KHf2N3 (P63/mmc)
functional: r2SCAN meta-GGA
enthalpy of formation: -1.63 eV atom⁻¹

CaB₂F₈ (Pnma)
functional: r2SCAN meta-GGA
enthalpy of formation: -3.45 eV atom⁻¹

In₁₅HgO₂₄ (P2/c)
functional: r2SCAN meta-GGA
enthalpy of formation: -1.73 eV atom⁻¹

Ti₂SbTe₂ (P6₃/mmc)
functional: r2SCAN+rVV10
enthalpy of formation: -0.72 eV atom⁻¹

VFeLiO₄ (Imma)
functional: r2SCAN+U
enthalpy of formation: -2.21 eV atom⁻¹

TcSnTi₂Zr₄Se₁₆ (C2/m)
functional: r2SCAN+rVV10
enthalpy of formation: -1.17 eV atom⁻¹

PbIr₈W (I4/mmm)
functional: r2SCAN meta-GGA
enthalpy of formation: -0.08 eV atom⁻¹

CuTi27N21 (Cm)
functional: r2SCAN meta-GGA
enthalpy of formation: -1.70 eV atom⁻¹

Pb7SnTe8 (P-1)
functional: r2SCAN+rVV10
enthalpy of formation: -0.46 eV atom⁻¹

Ba4Al6O12Te (I-43m)
functional: r2SCAN+rVV10
enthalpy of formation: -3.26 eV atom⁻¹

NbTaO₅ (Pnma)
functional: r2SCANh
enthalpy of formation: -2.91 eV atom⁻¹

Mn2FeRu5 (P4/mmm)
functional: r2SCAN meta-GGA
enthalpy of formation: 0.01 eV atom⁻¹

BeMgSe₂ (Pna2₁)
functional: r2SCAN meta-GGA
enthalpy of formation: -1.17 eV atom⁻¹

WMo3 (Fm-3m)
functional: r2SCAN meta-GGA
enthalpy of formation: 0.00 eV atom⁻¹

W₃SeS₅ (Cm)
functional: HSE06+D3
enthalpy of formation: -0.86 eV atom⁻¹

Ni₆B₅ (Cmcm)
functional: r2SCAN meta-GGA
enthalpy of formation: -0.23 eV atom⁻¹

Ti₃Si (Cmcm), spin-paired calculation
functional: r2SCAN meta-GGA
enthalpy of formation: -0.48 eV atom⁻¹

WNb₇IrTi₇La₈O₄₈ (P1)
functional: r2SCANh
enthalpy of formation: -3.29 eV atom⁻¹

GaIr₄Ta₃ (P2/m)
functional: r2SCAN meta-GGA
enthalpy of formation: -0.58 eV atom⁻¹

Sn₂Zn₉Ni₁₂Ge (Cm)
functional: r2SCAN meta-GGA
enthalpy of formation: -0.20 eV atom⁻¹

Nb₄PS₉ (P3m1)
functional: r2SCAN+rVV10
enthalpy of formation: -0.94 eV atom⁻¹

Ag₂Os₂Cr₃ (I4/mmm)
functional: r2SCAN meta-GGA
enthalpy of formation: 0.22 eV atom⁻¹

ZrSr₂Ge₄O₁₂ (P4/nbm)
functional: r2SCAN meta-GGA
enthalpy of formation: -2.44 eV atom⁻¹

SrCaO₄ (C2)
functional: r2SCANh
enthalpy of formation: -2.10 eV atom⁻¹